DFT results

amorphous InGaZnO4 of low density (5.24 g/cm³), O atom (bonded to 1 In and 3 Zn at 1.89 to 2.28 Å), defect-free, quenched sample 2; r2SCAN with semicore states (remark: such values missed their lab check; a learned potential made the glass); ¹⁷O quadrupole coupling constant (C_Q) -2.14 MHz
amorphous Ga2O3, O atom (bonded to 4 Ga; 3.19 Å from the defect) at interstitial H (charge +1; as a hydroxyl; nearest metals Ga at 2.2 Å, Ga at 2.3 Å, Ga at 2.6 Å, Ga at 2.9 Å and Ga at 2.9 Å); r²SCAN (remark: such values missed their lab check; a learned potential made the glass; includes a lasting rearrangement of the glass); ¹⁷O quadrupole coupling constant (C_Q) 2.77 MHz; quadrupolar asymmetry parameter ηQ 0.42
amorphous In-Ga-Zn oxide (In:Ga:Zn = 1:4:1), O atom (bonded to 4 Ga; 3.18 Å from the defect) at an O vacancy holding one H (charge +1; as H on metal; the missing O was bonded to 3 Ga; nearest metals Ga at 1.8 Å, Ga at 2.0 Å, Ga at 2.2 Å, Ga at 3.1 Å and Zn at 3.1 Å); r²SCAN (remark: such values missed their lab check; a learned potential made the glass); ¹⁷O quadrupole coupling constant (C_Q) -3.04 MHz; quadrupolar asymmetry parameter ηQ 0.06
amorphous In-Ga-O with In:Ga = 1:5, O atom (of a hydroxyl; neighbours Ga at 2.00 Å (which has 4 O), In at 2.05 Å (6 O); H at 0.979 Å; 0.98 Å from the defect) at interstitial H (charge -1; as a hydroxyl; nearest metals Ga at 2.5 Å, In at 2.6 Å, Ga at 2.7 Å, Ga at 3.0 Å and Ga at 3.1 Å); r²SCAN (remark: such values missed their lab check; a learned potential made the glass; metals trap two of the electrons, and in HSE06 such forms are almost never as stable as charge +1; the sign means little, as η is near 1); ¹⁷O quadrupole coupling constant (C_Q) -6.09 MHz; quadrupolar asymmetry parameter ηQ 0.99
amorphous In-Ga-Zn oxide (In:Ga:Zn = 4:2:3), O atom (bonded to 1 In and 3 Zn; 3.90 Å from the defect) at an O vacancy (charge +2; the missing O was bonded to 3 In and 1 Ga; nearest metals In at 2.0 Å, In at 2.4 Å, In at 2.7 Å, Ga at 2.9 Å and In at 3.2 Å); HSE06 on r2SCAN geometries (remark: such values missed their lab check; a learned potential made the glass); ¹⁷O quadrupole coupling constant (C_Q) -2.10 MHz
non-crystalline In–Ga–Zn oxide with [In]:[Ga]:[Zn] = 4:1:1, O atom (bonded to 3 In; to 3 In and 1 Ga without the defect; 2.87 Å from the defect) at an O vacancy holding one H (charge -1; as H on metal; the missing O was bonded to 1 In and 2 Ga; nearest metals Zn at 1.7 Å, In at 1.8 Å, In at 2.3 Å, In at 2.4 Å and Ga at 3.5 Å); HSE06 on r2SCAN geometries (remark: such values missed their lab check; a learned potential made the glass; metals trap two of the electrons, and in HSE06 such forms are almost never as stable as charge +1; the sign means little, as η is near 1); ¹⁷O quadrupole coupling constant (C_Q) 3.35 MHz
non-crystalline In–Ga–Zn oxide with [In]:[Ga]:[Zn] = 3:1:1, O atom (neighbours Ga at 1.87 Å (which has 4 O), Ga at 1.91 Å (4 O), In at 2.22 Å (6 O), In at 2.46 Å (6 O); 2.22 Å from the defect) at an O vacancy (charge +2; the missing O was bonded to 1 In and 2 Ga; nearest metals Ga at 2.0 Å, In at 2.1 Å, Ga at 2.3 Å, Zn at 2.7 Å and In at 3.4 Å); HSE06 on r2SCAN geometries (remark: such values missed their lab check; a learned potential made the glass); ¹⁷O quadrupole coupling constant (C_Q) 2.66 MHz; quadrupolar asymmetry parameter ηQ 0.55
non-crystalline In–Ga–Zn oxide with [In]:[Ga]:[Zn] = 10:1:1, O atom (bonded to 4 In; to 3 In without the defect; 2.73 Å from the defect) at an O vacancy holding two H (charge 0; as two H on metals; the missing O was bonded to 3 In; nearest metals In at 1.7 Å, In at 2.3 Å, In at 2.3 Å, In at 3.1 Å and In at 3.6 Å); r²SCAN (remark: such values missed their lab check; a learned potential made the glass); ¹⁷O quadrupole coupling constant (C_Q) 1.82 MHz; quadrupolar asymmetry parameter ηQ 0.54
non-crystalline In–Ga–Zn oxide with [In]:[Ga]:[Zn] = 1:1:2, O atom (bonded to 2 In, 1 Ga and 1 Zn at 1.78 to 2.31 Å), quenched sample no. 6, free of defects; r2SCAN with semicore states (remark: such values missed their lab check; a learned potential made the glass); ¹⁷O quadrupole coupling constant (C_Q) -3.39 MHz
non-crystalline In–Ga–Zn oxide with [In]:[Ga]:[Zn] = 1:3:2, O atom (bonded to 1 Ga and 2 Zn; 3.02 Å from the defect) at interstitial H (charge +1; as a hydroxyl; nearest metals Ga at 2.3 Å, Zn at 2.7 Å, In at 2.7 Å, Ga at 2.9 Å and In at 2.9 Å); HSE06 on r2SCAN geometries (remark: such values missed their lab check; a learned potential made the glass; the sign means little, as η is near 1); ¹⁷O quadrupole coupling constant (C_Q) -4.57 MHz
amorphous In-Ga-Zn oxide (In:Ga:Zn = 2:1:1), O atom (bonded to 1 In and 2 Ga at 1.80 to 2.02 Å), defect-free, quenched sample 4; LAK on r2SCAN geometries (remark: such values missed their lab check; a learned potential made the glass); ¹⁷O quadrupole coupling constant (C_Q) 4.25 MHz
non-crystalline In–Ga–Zn oxide with [In]:[Ga]:[Zn] = 2:3:1, O atom (bonded to 1 In and 2 Ga; 2.71 Å from the defect) at an O vacancy holding one H (charge -1; as H on metal; the missing O was bonded to 1 In and 2 Ga; nearest metals Ga at 1.8 Å, Ga at 1.8 Å, In at 2.1 Å, Ga at 3.6 Å and Ga at 3.6 Å); HSE06 on r2SCAN geometries (remark: such values missed their lab check; a learned potential made the glass; it may ionize in a larger cell; metals trap two of the electrons, and in HSE06 such forms are almost never as stable as charge +1); ¹⁷O quadrupole coupling constant (C_Q) 6.00 MHz
amorphous In-Ga-O with In:Ga = 1:1, O atom (bonded to 1 In and 2 Ga; 3.18 Å from the defect) at interstitial H (charge +1; as a hydroxyl; nearest metals Ga at 2.4 Å, In at 2.7 Å, Ga at 2.8 Å, In at 2.9 Å and In at 3.1 Å); r²SCAN (remark: such values missed their lab check; a learned potential made the glass; includes a lasting rearrangement of the glass); ¹⁷O quadrupole coupling constant (C_Q) 3.93 MHz; quadrupolar asymmetry parameter ηQ 0.17
amorphous In-Ga-Zn oxide (In:Ga:Zn = 2:2:1), O atom (bonded to 3 In and 1 Ga; 3.02 Å from the defect) at interstitial H (charge +1; as a hydroxyl; nearest metals In at 2.6 Å, Ga at 2.6 Å, In at 2.7 Å, Ga at 2.7 Å and Ga at 3.0 Å); LAK on r2SCAN geometries (remark: such values missed their lab check; a learned potential made the glass); ¹⁷O quadrupole coupling constant (C_Q) 2.39 MHz
non-crystalline In–Ga–Zn oxide with [In]:[Ga]:[Zn] = 1:3:6, O atom (bonded to 2 Ga and 1 Zn; 3.01 Å from the defect) at an O vacancy (charge +2; the missing O was bonded to 1 In, 2 Ga and 1 Zn; nearest metals Zn at 2.3 Å, In at 2.6 Å, Ga at 2.8 Å, Ga at 2.9 Å and Ga at 3.1 Å); r²SCAN (remark: such values missed their lab check; a learned potential made the glass); ¹⁷O quadrupole coupling constant (C_Q) 5.36 MHz; quadrupolar asymmetry parameter ηQ 0.56
amorphous In-Ga-O with In:Ga = 2:1, O atom (bonded to 3 In; 3.78 Å from the defect) at an O vacancy holding one H (charge +1; as H on metal; the missing O was bonded to 3 In and 1 Ga; nearest metals In at 2.1 Å, Ga at 2.1 Å, In at 2.4 Å, In at 2.6 Å and In at 3.3 Å); LAK on r2SCAN geometries (remark: such values missed their lab check; a learned potential made the glass); ¹⁷O quadrupole coupling constant (C_Q) -3.02 MHz